r2SCAN+rVV10 gives Cl-adsorbed Ag(100) (θ = 9.0 Cl/nm², initially adsorbate-free surface) (1.33 nm² surface cell) (remark: a rebuilt layer, which a real surface needn't reach; from a provisional projection) a mean ICOHP for Cl-Ag pairs where the added Cl binds to 3 Ag of -1.15 eV and a mean Cl-Ag bond order (ICOBI) for added Cl bonded to 3 Ag of 0.19.